{"formula": "Au3CuBa2As4", "sg": "P-4m2", "xc": "r2SCAN", "DOS(E_F) [per eV per atom]": 0.41}
{"formula": "MnCo3Te4", "sg": "P-43m", "xc": "r2SCAN", "DOS(E_F) [per eV per atom]": 0.15}
{"formula": "ordered Ga0.1875Al0.8125", "sg": "Amm2", "xc": "r2SCAN", "DOS(E_F) [per eV per atom]": 0.38}
{"formula": "Ag4Mg2Sr", "sg": "I4/mmm", "xc": "r2SCAN", "DOS(E_F) [per eV per atom]": 0.38}
{"formula": "Co6Ge2P", "sg": "P-62m", "xc": "r2SCAN", "DOS(E_F) [per eV per atom]": 0.31}
{"formula": "Ni4PtCu15", "sg": "P4/mmm", "xc": "r2SCAN", "DOS(E_F) [per eV per atom]": 0.52}
{"formula": "CoMnSi", "sg": "P-62m", "xc": "r2SCAN", "DOS(E_F) [per eV per atom]": 0.51}
{"formula": "Ga5PtLa2", "sg": "Cmcm", "xc": "r2SCAN", "DOS(E_F) [per eV per atom]": 0.31}